Crystal & Symmetry & Case & Theory & Remark & Result \\
\hline
anatase TiO$_2$ & I4$_1$/amd & Mg$_\text{i}$ center, at the energy minimum of the migration path & HSE06 hybrid DFT & not checked against measurements & lowest eigenvalue of the elastic dipole tensor in charge state +2, with the Fermi level at the VBM (positive for lattice expansion) 6.0 eV; middle eigenvalue of the elastic dipole tensor, charge state +2, E$_F$ at the valence band maximum (positive for lattice expansion) 10.1 eV; maximum eigenvalue of the elastic dipole tensor P$_{ij}$ for q = +2 and E$_F$ = E$_{VBM}$ (positive = expansive) 17.9 eV \\
MgO & Fm-3m & interstitial P, in the lowest form on its migration path & DFT (PBEsol) & not checked against measurements & lowest eigenvalue of the elastic dipole tensor in charge state -1, with the Fermi level at the VBM (positive for lattice expansion) 31.4 eV; middle eigenvalue of the elastic dipole tensor, charge state -1, E$_F$ at the valence band maximum (positive for lattice expansion) 36.5 eV; maximum eigenvalue of the elastic dipole tensor P$_{ij}$ for q = -1 and E$_F$ = E$_{VBM}$ (positive = expansive) 36.5 eV \\